DFT results

Crystal  Symmetry  Case  Functional  Remark  Result
triclinic Na₂AsPS₄  P1  +1% uniaxial strain along [001]  optB86b-vdW  -  volume 22.6 Å³/atom
rhombohedral TiCoGe₂Si₂  R3m  -  DFT (PBEsol)  -  density of states within about 0.2 eV of the Fermi level 0.354 states/eV per atom; shear modulus (Hill average) 68.31 GPa; Young's modulus (Hill average) 175.3 GPa; elastic constant C11 195.8 GPa; elastic constant C12 113.6 GPa; elastic constant C13 79.16 GPa
orthorhombic Cu₂GeS₂Te  Imm2  -  DFT (PBEsol)  without LO-TO splitting  highest zone-center phonon frequency 362 cm-1
tetragonal YCu₃Ge  P4mm  -  GAM  -  volume 17.2 Å³/atom